Calculated properties

With rev-vdW-DF2, we obtain for NH3 adsorbed on N-terminated ε-TaN(10-11) a shortest bond from adsorbate N to surface Ta of 2.28 Å and a longest N-H bond length within the adsorbate of 1.03 Å.